{"compound": "α-quartz silicon dioxide", "space_group": "P3₂21", "system": "C-H pair (C(Si)–Hᵢ), spin magnetic moments of 1 and 0 μB in charge states 0 and -1, respectively, metastable in charge state 0", "method": "r2SCAN", "remark": "one charge is never the lowest (negative U)", "generalized coordinate change ΔQ, charge states 0/-1 [amu^½ Å]": 2.46, "maximum atomic displacement between charge states 0 and -1 [Å]": 0.49}
{"compound": "α-Al2O3", "space_group": "R-3c", "system": "C on Al's site next to a vacancy of O, net spin 0 μB at charge +1 and 1 μB at charge 0, in a metastable form at charge 0", "method": "HSE06", "remark": "one charge is never the lowest (negative U)", "generalized coordinate change ΔQ, charge states +1/0 [amu^½ Å]": 1.45, "maximum atomic displacement between charge states +1 and 0 [Å]": 0.15}
{"compound": "zinc-blende GaAs", "space_group": "F-43m", "system": "Zn on Ga's site next to a vacancy of Ga, net spin 1 μB at charge -1 and 0 μB at charge -2", "method": "DD-r2SCAN", "remark": "the same atoms are lower as another defect; the spin is unsure; the pair isn't bound at some charges", "generalized coordinate change ΔQ, charge states -1/-2 [amu^½ Å]": 3.31, "maximum atomic displacement between charge states -1 and -2 [Å]": 0.20}
{"compound": "β-Si3N4", "space_group": "P63/m", "system": "P on Si's site next to interstitial O, net spin 0 μB at charge +1 and 1 μB at charge 0, in a metastable form at charge 0", "method": "r2SCAN", "remark": "the pair isn't bound at some charges", "generalized coordinate change ΔQ, charge states +1/0 [amu^½ Å]": 2.06, "maximum atomic displacement between charge states +1 and 0 [Å]": 0.24}
{"compound": "monoclinic hafnia", "space_group": "P2₁/c", "system": "In-Lu pair (In(Hf)–Lu(Hf)), total magnetic moment 0 μB for q = 0 and 1 μB for q = -1", "method": "HISS", "remark": "one charge is never the lowest (negative U)", "generalized coordinate change ΔQ, charge states 0/-1 [amu^½ Å]": 6.33, "maximum atomic displacement between charge states 0 and -1 [Å]": 0.99}
{"compound": "cubic diamond (carbon)", "system": "substitutional Na atom, spin magnetic moments of 2 and 3 μB in charge states +1 and 0, respectively, metastable in charge state +1", "method": "HSE06", "remark": "may be a broken-symmetry spin state", "generalized coordinate change ΔQ, charge states +1/0 [amu^½ Å]": 0.26, "maximum atomic displacement between charge states +1 and 0 [Å]": 0.03}
{"compound": "wurtzite ZnO", "space_group": "P63mc", "system": "Ru on Zn's site, net spin 0 μB at charge +2 and 1 μB at charge +1, in a metastable form at charge +1", "method": "r2SCAN", "generalized coordinate change ΔQ, charge states +2/+1 [amu^½ Å]": 2.80, "maximum atomic displacement between charge states +2 and +1 [Å]": 0.23}
{"compound": "m-zirconium dioxide", "system": "Pt-for-Zr substitution, spin magnetic moments of 1 and 0 μB in charge states -1 and -2, respectively, metastable in charge state -1", "method": "r2SCAN", "remark": "one charge is never the lowest (negative U)", "generalized coordinate change ΔQ, charge states -1/-2 [amu^½ Å]": 3.03, "maximum atomic displacement between charge states -1 and -2 [Å]": 0.18}
{"compound": "zinc-blende InP", "space_group": "F-43m", "system": "Ta on In's site, net spin 1 μB at charge +1 and 2 μB at charge 0", "method": "HSE06", "generalized coordinate change ΔQ, charge states +1/0 [amu^½ Å]": 1.39, "maximum atomic displacement between charge states +1 and 0 [Å]": 0.04}
{"compound": "4H-silicon carbide", "system": "Ti-vacancy pair (Ti(Si)–v(Si)), hexagonal and quasi-cubic Si sites, net spin 2 μB at charge 0 and 3 μB at charge -1, metastable configuration at charge 0", "method": "HISS", "remark": "the same atoms are lower as another defect; may be a broken-symmetry spin state; the spin is unsure; the pair isn't bound at some charges", "generalized coordinate change ΔQ, charge states 0/-1 [amu^½ Å]": 0.73, "maximum atomic displacement between charge states 0 and -1 [Å]": 0.06}
{"compound": "IGZO", "space_group": "P2/m", "system": "Al-vacancy pair (Al(Zn)–v(Ga)), cation-ordered cell, M = 1 μB at charge -1, M = 0 μB at charge -2", "method": "HISS", "remark": "one charge is never the lowest (negative U); the same atoms are lower as another defect", "generalized coordinate change ΔQ, charge states -1/-2 [amu^½ Å]": 3.43, "maximum atomic displacement between charge states -1 and -2 [Å]": 0.21}
{"compound": "wurtzite GaN", "space_group": "P63mc", "system": "P on N's site next to interstitial F, net spin 1 μB at charge +2 and 0 μB at charge +1, in a metastable form at charge +1", "method": "DD-r2SCAN", "remark": "it has rearranged away from the named sites; one charge is never the lowest (negative U)", "generalized coordinate change ΔQ, charge states +2/+1 [amu^½ Å]": 2.79, "maximum atomic displacement between charge states +2 and +1 [Å]": 0.34}